First-principles data

Crystal, System, Method, Remark, Result
amorphous Ta2O5 with 4.7 OH per nm², "MoO2Cl2 adsorbed on a full inhibitor layer of ethanol (bound by EtOH + OH* → C2H5O* + H2O; 4.7 per nm²), less one molecule per cell,, 1.27 nm² cell", transition-state theory on optB88-vdW//r²SCAN+rVV10, not checked against measurements; one patch of a glass that a learned potential made; the slab has a lower form; with estimated vibrations, activation energy of non-dissociative desorption at 400 °C (Arrhenius) 1.14 eV; base-10 logarithm of the rate constant for desorption of the intact molecule in s⁻¹ at 250 °C 7.8; base-10 logarithm of the rate constant for desorption of the intact molecule in s⁻¹ at 400 °C 10.3; base-10 logarithm of the rate constant for desorption of the intact molecule in s⁻¹ at 550 °C 11.8
amorphous Si3N4 with 4.3 NH2 and 4.3 NH per nm², "ZrCl4 adsorbed, 1.16 nm² cell", transition-state theory on HSE06-D3(BJ)//r²SCAN+rVV10, not checked against measurements; one patch of a glass that a learned potential made; the slab has a lower form, activation energy of non-dissociative desorption at 250 °C (Arrhenius) 2.24 eV; base-10 logarithm of the rate constant for desorption of the intact molecule in s⁻¹ at 150 °C -8.9; base-10 logarithm of the rate constant for desorption of the intact molecule in s⁻¹ at 250 °C -3.8; base-10 logarithm of the rate constant for desorption of the intact molecule in s⁻¹ at 350 °C -0.3; base-10 logarithm of the rate constant for desorption of the intact molecule in s⁻¹ at 450 °C 2.1
amorphous Al2O3 with 7.2×10¹⁴ OH/cm², "MoO2Cl2 adsorbed on a full inhibitor layer of acetic acid (bound by AcOH + OH* → C2H3O2* + H2O; 5.4 per nm²), less one molecule per cell,, surface cell area 1.11 nm²", transition-state theory on ωB97M-V//r²SCAN+rVV10, not checked against measurements; one patch of a glass that a learned potential made; the reference layer relaxed to a lower form; the slab has a lower form; with estimated vibrations, activation energy of non-dissociative desorption at 400 °C (Arrhenius) 1.19 eV; base-10 logarithm of the rate constant for desorption of the intact molecule in s⁻¹ at 250 °C 6.4; base-10 logarithm of the rate constant for desorption of the intact molecule in s⁻¹ at 400 °C 8.9; base-10 logarithm of the rate constant for desorption of the intact molecule in s⁻¹ at 550 °C 10.5
amorphous SiO2 with 4.1 Si-CH3 per nm², "(cyclopentadienyl)tris(dimethylamido)hafnium adsorbed, 1.45 nm² cell", transition-state theory on ωB97M-V//r²SCAN+rVV10, not checked against measurements; one patch of a glass that a learned potential made; the slab may have a lower form, activation energy of non-dissociative desorption at 250 °C (Arrhenius) 0.74 eV; base-10 logarithm of the rate constant for desorption of the intact molecule in s⁻¹ at 150 °C 9.9; base-10 logarithm of the rate constant for desorption of the intact molecule in s⁻¹ at 250 °C 11.6; base-10 logarithm of the rate constant for desorption of the intact molecule in s⁻¹ at 350 °C 12.7
"Ru (0001), bare", "isopropoxodimethylaluminium adsorbed on a full inhibitor layer of aniline (bound by aniline → C6H6N* + ½ H2; 1.9 per nm²), surface cell area 1.57 nm²", transition-state theory on rev-vdW-DF2//r²SCAN+rVV10, not checked against measurements; with estimated vibrations, activation energy of non-dissociative desorption at 250 °C (Arrhenius) 1.65 eV; base-10 logarithm of the rate constant for desorption of the intact molecule in s⁻¹ at 150 °C 0.0; base-10 logarithm of the rate constant for desorption of the intact molecule in s⁻¹ at 250 °C 3.8; base-10 logarithm of the rate constant for desorption of the intact molecule in s⁻¹ at 350 °C 6.3
wurtzite CoO(0001) with 5.7 bridging OH per nm² (a model of cobalt's native oxide), "acetylacetone (enol) adsorbed, 1.40 nm² cell", transition-state theory on optB88-vdW//r²SCAN+rVV10, not checked against measurements; this method nearly closes the oxide's gap, activation energy of non-dissociative desorption at 250 °C (Arrhenius) 0.68 eV; base-10 logarithm of the rate constant for desorption of the intact molecule in s⁻¹ at 150 °C 9.5; base-10 logarithm of the rate constant for desorption of the intact molecule in s⁻¹ at 250 °C 11.0; base-10 logarithm of the rate constant for desorption of the intact molecule in s⁻¹ at 350 °C 12.1; base-10 logarithm of the rate constant for desorption of the intact molecule in s⁻¹ at 450 °C 12.8
bare Mo(110), "FC6H4NH2 adsorbed, 1.12 nm² cell", transition-state theory on rev-vdW-DF2//r²SCAN+rVV10, this method missed its lab check on desorption, activation energy of non-dissociative desorption at 250 °C (Arrhenius) 3.00 eV; base-10 logarithm of the rate constant for desorption of the intact molecule in s⁻¹ at 150 °C -16.5; base-10 logarithm of the rate constant for desorption of the intact molecule in s⁻¹ at 250 °C -9.7; base-10 logarithm of the rate constant for desorption of the intact molecule in s⁻¹ at 350 °C -5.0; base-10 logarithm of the rate constant for desorption of the intact molecule in s⁻¹ at 450 °C -1.7
amorphous HfO2 with 6.7×10¹⁴ OH/cm², "H2O adsorbed on a full inhibitor layer of ethanol (bound by EtOH + OH* → C2H5O* + H2O; 5.9 per nm²), surface cell area 1.19 nm²", transition-state theory on HSE06-D3(BJ)//r²SCAN+rVV10, r2SCAN+rVV10 missed its lab check on layers' densities and losses; one patch of a glass that a learned potential made; the reference surface relaxed to a lower form, activation energy of non-dissociative desorption at 250 °C (Arrhenius) 0.87 eV; base-10 logarithm of the rate constant for desorption of the intact molecule in s⁻¹ at 150 °C 6.1; base-10 logarithm of the rate constant for desorption of the intact molecule in s⁻¹ at 250 °C 8.2; base-10 logarithm of the rate constant for desorption of the intact molecule in s⁻¹ at 350 °C 9.5; base-10 logarithm of the rate constant for desorption of the intact molecule in s⁻¹ at 450 °C 10.4
bare Cu(111), "(cyclopentadienyl)tris(dimethylamido)hafnium adsorbed on a full inhibitor layer of 1,3-dimethylimidazol-2-ylidene (bound by IMe → C5H7N2* + ½ H2; 3.4 per nm²), 1.48 nm² cell", transition-state theory on r²SCAN+rVV10, not checked against measurements; with estimated vibrations, activation energy of non-dissociative desorption at 250 °C (Arrhenius) 0.71 eV; log10 of the attempt frequency for molecular desorption in s⁻¹ at 250 °C 19.1; base-10 logarithm of the rate constant for desorption of the intact molecule in s⁻¹ at 150 °C 10.6; base-10 logarithm of the rate constant for desorption of the intact molecule in s⁻¹ at 250 °C 12.2
"model native oxide of Cu: Cu2O(100), bridging OH coverage 5.6 per nm²", "MoCl5 adsorbed on a full inhibitor layer of ethanol (bound by EtOH + OH* → C2H5O* + H2O; 5.6 per nm²), surface cell area 1.43 nm²", transition-state theory on optB88-vdW//r²SCAN+rVV10, "not checked against measurements; the adsorbed precursor is ionized, so this holds only at about one per cell; with estimated vibrations", activation energy of non-dissociative desorption at 400 °C (Arrhenius) 0.93 eV; base-10 logarithm of the rate constant for desorption of the intact molecule in s⁻¹ at 250 °C 7.5; base-10 logarithm of the rate constant for desorption of the intact molecule in s⁻¹ at 400 °C 9.6; base-10 logarithm of the rate constant for desorption of the intact molecule in s⁻¹ at 550 °C 10.8
"ZnO(0001) (wurtzite, hydroxylated, bridging OH 5.6/nm²)", "aniline adsorbed, surface cell area 1.08 nm²", transition-state theory on HSE06-D3(BJ)//r²SCAN+rVV10, not checked against measurements; includes a rearrangement of the surface; the polar slab has an unscreened field, activation energy of non-dissociative desorption at 250 °C (Arrhenius) 1.59 eV; base-10 logarithm of the rate constant for desorption of the intact molecule in s⁻¹ at 150 °C -0.6; base-10 logarithm of the rate constant for desorption of the intact molecule in s⁻¹ at 250 °C 3.0; base-10 logarithm of the rate constant for desorption of the intact molecule in s⁻¹ at 350 °C 5.5; base-10 logarithm of the rate constant for desorption of the intact molecule in s⁻¹ at 450 °C 7.2
amorphous MoO3 with 4.1 OH/nm² (model of the native oxide on Mo), "tetrakis(dimethylamido)hafnium adsorbed on a full inhibitor layer of aniline (bound by aniline + OH* → C6H6N* + H2O; 2.7 per nm²), surface cell area 1.46 nm²", transition-state theory on r²SCAN+rVV10, not checked against measurements; one patch of a glass that a learned potential made; with estimated vibrations, activation energy of non-dissociative desorption at 250 °C (Arrhenius) 1.80 eV; log10 of the attempt frequency for molecular desorption in s⁻¹ at 250 °C 20.4; base-10 logarithm of the rate constant for desorption of the intact molecule in s⁻¹ at 150 °C -1.0; base-10 logarithm of the rate constant for desorption of the intact molecule in s⁻¹ at 250 °C 3.1; base-10 logarithm of the rate constant for desorption of the intact molecule in s⁻¹ at 350 °C 5.9
TiN(111) with F adsorbed at full coverage in the would-be N positions of the next layer, "(dimethylamino)trimethylsilane adsorbed, surface cell area 0.93 nm²", transition-state theory on optB88-vdW//r²SCAN+rVV10, not checked against measurements, activation energy of non-dissociative desorption at 250 °C (Arrhenius) 0.54 eV; base-10 logarithm of the rate constant for desorption of the intact molecule in s⁻¹ at 150 °C 10.3; base-10 logarithm of the rate constant for desorption of the intact molecule in s⁻¹ at 250 °C 11.6; base-10 logarithm of the rate constant for desorption of the intact molecule in s⁻¹ at 350 °C 12.4; base-10 logarithm of the rate constant for desorption of the intact molecule in s⁻¹ at 450 °C 12.9
"W (110), bare", "MoO2Cl2 adsorbed on a full inhibitor layer of butanethiol (bound by BuSH → C4H9* + S* + ½ H2; 2.7 per nm²), surface cell area 1.48 nm²", transition-state theory on rev-vdW-DF2//r²SCAN+rVV10, "not checked against measurements; the adsorbed precursor is ionized, so this holds only at about one per cell; with estimated vibrations", activation energy of non-dissociative desorption at 400 °C (Arrhenius) 0.63 eV; base-10 logarithm of the rate constant for desorption of the intact molecule in s⁻¹ at 250 °C 10.3; base-10 logarithm of the rate constant for desorption of the intact molecule in s⁻¹ at 400 °C 11.7; base-10 logarithm of the rate constant for desorption of the intact molecule in s⁻¹ at 550 °C 12.6
AlN(0001) with three NH2 and one NH3 per four surface Al atoms, "3-hexyne adsorbed, surface cell area 1.00 nm²", transition-state theory on r²SCAN+rVV10, not checked against measurements; the polar slab has an unscreened field, activation energy of non-dissociative desorption at 250 °C (Arrhenius) 0.44 eV; log10 of the attempt frequency for molecular desorption in s⁻¹ at 250 °C 16.7; base-10 logarithm of the rate constant for desorption of the intact molecule in s⁻¹ at 150 °C 11.5; base-10 logarithm of the rate constant for desorption of the intact molecule in s⁻¹ at 250 °C 12.5
amorphous TiO2 with 4.1×10¹⁴ OH/cm², "trichloro(cyclopentadienyl)hafnium adsorbed, surface cell area 1.46 nm²", transition-state theory on HSE06-D3(BJ)//r²SCAN+rVV10, not checked against measurements; one patch of a glass that a learned potential made, activation energy of non-dissociative desorption at 250 °C (Arrhenius) 1.89 eV; base-10 logarithm of the rate constant for desorption of the intact molecule in s⁻¹ at 150 °C -3.3; base-10 logarithm of the rate constant for desorption of the intact molecule in s⁻¹ at 250 °C 1.0; base-10 logarithm of the rate constant for desorption of the intact molecule in s⁻¹ at 350 °C 3.9; base-10 logarithm of the rate constant for desorption of the intact molecule in s⁻¹ at 450 °C 6.0